First-principles data

Al₂InO₆Sc [R3], neutral In vacancy (V_In), 40 atoms per supercell by LDA -> total spin moment per cell 3 Bohr magnetons, maximum local spin moment 0.462 Bohr magnetons
HfO₄Si [F4̄3m], Ag substituting for Si (Ag_Si), 1-in-4 replacement by r²SCAN -> total spin moment per cell 1 Bohr magnetons, maximum local spin moment 0.196 Bohr magnetons
α-cristobalite-like CO₂ [P4₁2₁2], neutral C vacancy (V_C), 24 atoms per supercell by r²SCAN -> total spin moment per cell 4 Bohr magnetons, maximum local spin moment 0.705 Bohr magnetons
AuCr₂FeTe₆ [R3], neutral Cr vacancy (V_Cr) (7-fold site), 30 atoms per supercell by HSE -> total spin moment per cell 21.62 Bohr magnetons, maximum local spin moment 3.525 Bohr magnetons
rock-salt BrTl [Fm3̄m], neutral interstitial Tl (Tlᵢ), 32 atoms per supercell by r²SCAN (remark: doubtful) -> total spin moment per cell 0.248 Bohr magnetons, maximum local spin moment 0.025 Bohr magnetons
CGe₂Si₂Sn [P3m1], Bi substituting for Sn (Bi_Sn), 1-in-4 replacement by GGA-PBE (remark: doubtful: the moment doesn't fit the electron count, so bands are partly filled on this k-mesh) -> total spin moment per cell 0.638 Bohr magnetons, maximum local spin moment 0.049 Bohr magnetons
beta-Si3N4 [P63/m], C substituting for N (site 1 of 2), 1 in 16 by revPBE -> total spin moment per cell 1 Bohr magnetons, maximum local spin moment 0.544 Bohr magnetons
Lu2CdS4 [I41/amd], Ag substituting for Cd, 1 in 4 by GGA-PBE (remark: doubtful) -> total spin moment per cell 0.193 Bohr magnetons, maximum local spin moment 0.033 Bohr magnetons
cubic BaO₃Sn [Pm3̄m], Au substituting for Ba (Au_Ba), with 25% gold by GGA-PBE -> total spin moment per cell 1 Bohr magnetons, maximum local spin moment 0.448 Bohr magnetons
NbVO5 [Cc], neutral V vacancy, 28-atom cell by GGA-PBEsol -> total spin moment per cell 5 Bohr magnetons, maximum local spin moment 1.224 Bohr magnetons
phenacite-type Ge₃N₄, neutral Ge vacancy (V_Ge), 28 atoms per supercell by GGA-PBEsol -> total spin moment per cell 4 Bohr magnetons
ordered Hf₀.₅Zr₀.₅O₂ [Cmmm], neutral Zr vacancy (V_Zr), 24 atoms per supercell by GGA-PBE (remark: doubtful) -> total spin moment per cell 3.989 Bohr magnetons
AlGaO₃ [Cc], P substituting for O (P_O) (next to 1 Al and 2 Ga), 1-in-24 replacement by PBE+D3(BJ) -> total spin moment per cell 1 Bohr magnetons, maximum local spin moment 0.361 Bohr magnetons
MgCd2Se3 [P3m1], As substituting for Se (site 2 of 6), 1 in 18 by GGA-PBEsol (remark: doubtful: the moment doesn't fit the electron count, so bands are partly filled on this k-mesh) -> total spin moment per cell 0.555 Bohr magnetons, maximum local spin moment 0.098 Bohr magnetons
LaYNb2O8 [C2], H substituting for O (site 1 of 4), 6.25% H by revPBE (remark: doubtful) -> total spin moment per cell 1 Bohr magnetons, maximum local spin moment 0.240 Bohr magnetons
fcc Co, substitutional Sn (Sn_Co), 1-in-27 replacement by PW91 (remark: doubtful) -> total spin moment per cell 40.19 Bohr magnetons
ordered BaZr₀.₅Hf₀.₅O₃ [P4/mmm], neutral Ba vacancy (V_Ba), 30 atoms per supercell by GGA-PBE (remark: doubtful: the moment doesn't fit the electron count, so bands are partly filled on this k-mesh) -> total spin moment per cell 0.987 Bohr magnetons, maximum local spin moment 0.091 Bohr magnetons
Ba₄O₉Ta₂ [P6₃/m], Mo substituting for Ta (Mo_Ta), 1-in-4 replacement by GGA-PBEsol -> total spin moment per cell 1 Bohr magnetons
ordered KTa₀.₅Nb₀.₅O₃ [P4mm], neutral O vacancy (V_O) (next to 1 Ta), 30 atoms per supercell by GGA-PBE (remark: doubtful: the moment doesn't fit the electron count, so bands are partly filled on this k-mesh) -> total spin moment per cell 0.930 Bohr magnetons, maximum local spin moment 0.159 Bohr magnetons
ordered Mg₀.₇₅Zn₀.₂₅O [Cmmm], neutral Zn vacancy (V_Zn), 32 atoms per supercell by vdW-DF-cx -> total spin moment per cell 2 Bohr magnetons, maximum local spin moment 0.229 Bohr magnetons
calcite-type BO₃Sc, Si substituting for B (Si_B), 1-in-8 replacement by GGA-PBEsol -> total spin moment per cell 0.999 Bohr magnetons, maximum local spin moment 0.231 Bohr magnetons
ordered Sc₀.₂₅Al₀.₇₅N [Pmm2], Si substituting for Al (Si_Al) (site 1 of 2), with 16.7% silicon by GGA-PBE (remark: doubtful) -> total spin moment per cell 0.088 Bohr magnetons, maximum local spin moment 0.022 Bohr magnetons
Bi2Sb2S3Te3, Br substituting for S (next to 3 Sb) in a sheet, 1 in 6 by PBE+D3(BJ) (remark: doubtful) -> total spin moment per cell 0.000 Bohr magnetons, maximum local spin moment 0.000 Bohr magnetons
Mg5ZnS6 [C2/m], neutral Mg-on-S antisite (next to 6 Mg), 24-atom cell by r²SCAN (remark: doubtful) -> total spin moment per cell 0.333 Bohr magnetons, maximum local spin moment 0.029 Bohr magnetons
ordered In₀.₇₅Al₀.₂₅N [P3m1], C substituting for N (C_N) (site 3 of 4), with 25% carbon by WC (remark: doubtful) -> total spin moment per cell 0.210 Bohr magnetons, maximum local spin moment 0.114 Bohr magnetons
ordered Sc₀.₆In₀.₄N [C2/m], Cd substituting for In (Cd_In), with 12.5% cadmium by GGA-PBE (remark: doubtful) -> total spin moment per cell 0.175 Bohr magnetons, maximum local spin moment 0.018 Bohr magnetons
3C-SiC [F-43m], N substituting for C, 1 in 27 by WC (remark: doubtful) -> total spin moment per cell 0.210 Bohr magnetons, maximum local spin moment 0.001 Bohr magnetons
ordered Ga₀.₅Al₀.₅N [P3m1], neutral Al vacancy (V_Al), 36 atoms per supercell by PW91 -> total spin moment per cell 3 Bohr magnetons, maximum local spin moment 0.669 Bohr magnetons
delafossite AlCuO₂ [R3̄m], Au substituting for Al (Au_Al), 1-in-7 replacement by GGA-PBE -> total spin moment per cell 2 Bohr magnetons, maximum local spin moment 0.739 Bohr magnetons
InGaAl2N4 [Pmm2], neutral Ga vacancy, 32-atom cell by r²SCAN -> total spin moment per cell 3 Bohr magnetons, maximum local spin moment 0.551 Bohr magnetons
BiBr₆Sb [R3], Pb substituting for Bi (Pb_Bi), 1-in-4 replacement by PBE+D3(BJ) (remark: doubtful: the moment doesn't fit the electron count, so bands are partly filled on this k-mesh) -> total spin moment per cell 0.733 Bohr magnetons, maximum local spin moment 0.033 Bohr magnetons
B₆Ba [Pm3̄m], Cs substituting for Ba (Cs_Ba), 1-in-4 replacement by TPSS (remark: doubtful) -> total spin moment per cell 0.334 Bohr magnetons, maximum local spin moment 0.006 Bohr magnetons